First-principles data

When an O atom (bonded to 3 Ga and 1 Zn; 2.91 Å from the defect) at an O vacancy (charge +2; the missing O was bonded to 2 Ga and 1 Zn; nearest metals Zn at 2.8 Å, Ga at 2.9 Å, Ga at 3.0 Å, Zn at 3.0 Å and Ga at 3.3 Å) in amorphous Ga-Zn mixed oxide with a molar Ga-to-Zn ratio of 1:2 is calculated with LAK on r2SCAN geometries (remark: such values missed their lab check; a learned potential made the glass; includes a lasting rearrangement of the glass), the quadrupole coupling C_Q of ¹⁷O is -1.98 MHz.
When an O atom (bonded to 2 In and 2 Zn; 3.66 Å from the defect) at interstitial H (charge -1; as a hydroxyl; nearest metals Zn at 2.3 Å, Zn at 2.3 Å, Zn at 2.6 Å, In at 2.6 Å and In at 2.6 Å) in amorphous In-Zn oxide (In:Zn = 1:5) is calculated with HSE06 on r2SCAN geometries (remark: such values missed their lab check; a learned potential made the glass; metals trap two of the electrons, and in HSE06 such forms are almost never as stable as charge +1; the sign means little, as η is near 1), the quadrupole coupling C_Q of ¹⁷O is -3.44 MHz.
When an O atom (bonded to 1 In and 3 Zn; 3.31 Å from the defect) at interstitial H (charge +1; as a hydroxyl; nearest metals Zn at 2.2 Å, In at 2.5 Å, In at 2.7 Å, Zn at 2.8 Å and Zn at 2.9 Å) in amorphous In-Zn mixed oxide with a molar In-to-Zn ratio of 1:2 is calculated with HSE06 on r2SCAN geometries (remark: such values missed their lab check; a learned potential made the glass), the quadrupole coupling C_Q of ¹⁷O is -1.58 MHz.
We ran r²SCAN on an O atom (bonded to 2 In and 2 Zn; 2.65 Å from the defect) at an O vacancy holding one H (charge +1; as H on metal; the missing O was bonded to 1 In and 3 Zn; nearest metals Zn at 1.7 Å, Zn at 2.2 Å, In at 2.2 Å, Zn at 2.5 Å and Zn at 3.2 Å) in amorphous In-Zn oxide (In:Zn = 1:3) (remark: such values missed their lab check; a learned potential made the glass) and found that its quadrupole coupling C_Q of ¹⁷O is 1.53 MHz and its field-gradient asymmetry η is 0.32.
We ran LAK on r2SCAN geometries on an O atom (bonded to 3 Ga; 3.17 Å from the defect) at an O vacancy with one H 3.9 Å away (charge -1; as H on metal; the missing O was bonded to 2 Ga and 2 Zn; the metals nearest to the vacant site are Ga at 1.4 Å, Ga at 1.7 Å, Ga at 2.1 Å, Ga at 3.0 Å and Ga at 3.6 Å) in amorphous Ga-Zn mixed oxide with a molar Ga-to-Zn ratio of 5:1 (remark: such values missed their lab check; a learned potential made the glass; metals trap two of the electrons) and found that its quadrupole coupling C_Q of ¹⁷O is 5.34 MHz.
When an O atom (bonded to 2 In and 2 Zn at 1.89 to 2.26 Å) in In-Ga-Zn oxide (amorphous, 2:1:3 metal atomic ratio) (defect-free, melt-quenched sample 3) is calculated with r²SCAN (remark: such values missed their lab check; a learned potential made the glass), the quadrupole coupling C_Q of ¹⁷O is 1.07 MHz and the field-gradient asymmetry η is 0.76.
When an O atom (bonded to 3 Ga; 2.92 Å from the defect) at interstitial H (charge +1; as a hydroxyl; nearest metals Ga at 2.4 Å, Ga at 2.5 Å, Ga at 3.0 Å, Ga at 3.1 Å and Ga at 3.2 Å) in amorphous Ga2O3 is calculated with LAK on r2SCAN geometries (remark: such values missed their lab check; a learned potential made the glass), the quadrupole coupling C_Q of ¹⁷O is 4.04 MHz.
We ran r²SCAN on an O atom (bonded to 4 In; 3.39 Å from the defect) at an O vacancy (charge +2; the missing O was bonded to 3 In and 1 Zn; nearest metals Zn at 2.1 Å, In at 2.4 Å, In at 2.5 Å, In at 2.6 Å and In at 3.1 Å) in amorphous In-Zn mixed oxide with a molar In-to-Zn ratio of 5:1 (remark: such values missed their lab check; a learned potential made the glass) and found that its quadrupole coupling C_Q of ¹⁷O is 3.15 MHz and its field-gradient asymmetry η is 0.21.